Calculated properties

Re on Au's site next to a vacancy of Au in Au (space group Fm-3m) (in the lowest form on its migration path) was studied in DFT-PBEsol, where its m_loc (solute) equals 1.0 μB and its difference in total spin moment between the defective and perfect supercells, M(defect) − M(perfect) equals 1.5 μB.